formula & symmetry & case & functional & remark & result \\
\hline
Ti2Rh & No. 139 & ε_[001] = +1.5%, uniaxial & r2SCAN & - & density of states within about 0.2 eV of the Fermi level 0.421 states/eV per atom; mean Fermi velocity 4.481 10⁵ m/s; energy relative to the unstrained cell 1.826 meV/atom; uniaxial stress, positive in tension 2.543 GPa \\
MgNiN & No. 123 & - & vdW-DF3-opt1 & doubtful: the average over energy may be far from the value at the Fermi level itself, and can even change the other way & density of states within about 0.2 eV of the Fermi level 0.655 states/eV per atom \\
Ir2NiCuAl6 & Amm2 & at 2.5 GPa & BEEF-vdW & - & density of states within about 0.2 eV of the Fermi level 0.330 states/eV per atom \\
CoNiRu6 & No. 65 & - & r2SCAN & - & density of states within about 0.2 eV of the Fermi level 1.043 states/eV per atom; spin polarisation near the Fermi level -26.12 %; largest spin moment on one atom 2.133 μB \\
HfPd2In & No. 123 & - & r2SCAN & - & density of states within about 0.2 eV of the Fermi level 0.561 states/eV per atom; shear modulus (Hill average) 33.36 GPa; Young's modulus (Hill average) 93.29 GPa; elastic constant C11 231.7 GPa; elastic constant C12 98.06 GPa; elastic constant C13 132.2 GPa \\
Y2TiMoCSi2 & No. 8 & - & r2SCAN+rVV10 & - & density of states within about 0.2 eV of the Fermi level 0.559 states/eV per atom \\
GeSiC2 & No. 160 & at a pressure of 3 GPa & HSE06 & - & density of states within about 0.2 eV of the Fermi level 0.144 states/eV per atom \\
Hg2PoTe & No. 123 & - & r2SCAN & - & density of states within about 0.2 eV of the Fermi level 0.603 states/eV per atom; mean Fermi velocity 7.500 10⁵ m/s \\